DFT results

Q: What does DFT-r2SCAN give for an O atom (bonded to 1 In, 1 Ga and 2 Zn at 1.88 to 2.29 Å) in a-InGaZnO₄ at a low density of 5.24 g/cm³ (defect-free, melt-quenched sample 8) (remark: such values missed their lab check; a learned potential made the glass; the sign means little, as η is near 1)?
A: The quadrupole coupling C_Q of ¹⁷O is -1.75 MHz and the field-gradient asymmetry η is 0.90.